First-principles data

Task: estimate the PBEsol ΔSCF on r2SCAN+rVV10 geometries result for a surface Ir atom (bonded to 9 Ir, and to Cl of the adsorbate; 0.1 Å above the adsorbate-free surface's top heavy atom; one of 4 alike) beside intact adsorbed SnCl4 on clean Ir(111) surface (coverage 0.98 per nm²) (remark: its lab check passed, but had no case like this; partly dissociated, with a bond stretched by over 18%; at best metastable, as a reacted form is lower).
Answer: Ir 4f7/2 BE (vs. EF, one-point calibration to experiment) 60.66 eV and XPS chemical shift of Ir 4f7/2 from the substrate component -0.15 eV